DFT results

| Formula | Space group | lab value | Method | Shear modulus [GPa] | Young's modulus [GPa] | Poisson ratio | Density [g/cm³] | Hydrostatic bulk modulus [GPa] | Universal anisotropy index |
|---|---|---|---|---|---|---|---|---|---|
| TiMn3Pt12 | P4/mmm, tetragonal | - | r2SCAN | 96.7 | 255 | 0.32 | 17.7 | 234 | 0.33 |
| ScMn2Pd9 | P4/mmm | - | r2SCAN | 58.4 | 156 | 0.34 | 10.2 | 161 | 1.1 |
| Mg4TiIn5 | P4/mmm, tetragonal | - | r2SCAN | 22.2 | 58.6 | 0.32 | 5.46 | 55.0 | 0.67 |
| LaY3Te4 | Cmmm, orthorhombic | - | r2SCAN+rVV10 | 25.3 | 67.2 | 0.33 | 6.32 | 66.5 | 7.6 |
| hexagonal hafnium diboride | - | shear modulus = 228 GPa, Young's modulus = 500 GPa (AlB2 type), Poisson's ratio = 0.12 (298 K), density = 11.19 g/cm³ (hexagonal, theoretical density), bulk modulus = 222 GPa | r2SCAN | 252 | 570 | 0.13 | 11.2 | 256 | 0.15 |
| Cs3CoCl5 | I4/mcm, tetragonal | - | r2SCAN+U+rVV10 | 9.5 | 23.8 | 0.26 | 3.54 | 16.5 | 0.65 |
| Sr2PdPtN | P4/mmm | - | r2SCAN | 37.0 | 95.5 | 0.29 | 7.45 | 67.8 | 2.2 |
| Fe3NiP8 | P2/m, monoclinic | - | r2SCAN | 143 | 336 | 0.18 | 5.10 | 167 | 0.76 |
| ScCuAg | P4/nmm, tetragonal | - | r2SCAN | 39.4 | 105 | 0.33 | 7.16 | 104 | 1.4 |
| Ca5In2As6 | Pbam, orthorhombic | - | r2SCAN+rVV10 | 34.3 | 84.8 | 0.23 | 4.49 | 53.1 | 0.17 |
| ScMgPtIn | F-43m, cubic | - | r2SCAN | 30.0 | 81.7 | 0.36 | 8.39 | 99.1 | 4.1 |
| C4H11ClSi | Pna2_1, orthorhombic | - | r2SCAN+rVV10 | 3.6 | 9.4 | 0.31 | 1.18 | 8.1 | 0.37 |
| Sr2H3I | P-3m1 | - | r2SCAN | 22.2 | 54.8 | 0.24 | 4.25 | 34.6 | 0.93 |
| KLi2(OH)3 | P2_1/m, monoclinic | - | r2SCAN+rVV10 | 21.4 | 54.3 | 0.27 | 2.09 | 38.9 | 0.50 |
| Sc2RhGeSi | C2/m | - | r2SCAN | 73.6 | 184 | 0.25 | 5.62 | 124 | 0.09 |
| Y6C2Bi3 | I4/mmm, tetragonal | - | r2SCAN+rVV10 | 38.3 | 96.7 | 0.26 | 6.83 | 67.7 | 0.40 |
| RbMnO2 | P-1, triclinic | - | r2SCAN+U | 21.2 | 55.9 | 0.32 | 4.16 | 46.1 | 4.7 |
| Ba2PdAuBi2 | P-6m2 | - | r2SCAN+rVV10 | 22.1 | 57.7 | 0.30 | 8.64 | 45.7 | 0.46 |
| Sr2Pt4GeSi3 | P-4m2, tetragonal | - | r2SCAN | 41.5 | 112 | 0.35 | 9.91 | 124 | 1.3 |
| SrAu2Al3 | C2/m, monoclinic | - | r2SCAN | 41.3 | 107 | 0.29 | 7.65 | 85.2 | 0.15 |
| HfSb2 | Pnnm | - | r2SCAN | 53.7 | 134 | 0.25 | 9.61 | 88.9 | 0.10 |
| LaYNi2Ga2 | P-3m1, trigonal | - | r2SCAN | 16.0 | 45.2 | 0.41 | 6.75 | 77.8 | 1.3 |
| RaGe6N8 | Imm2, orthorhombic | - | r2SCAN | 80.7 | 201 | 0.25 | 6.11 | 133 | 0.36 |
| GaZrSbO6 | P4_2nm, tetragonal | - | r2SCAN | 102 | 263 | 0.29 | 6.08 | 207 | 1.1 |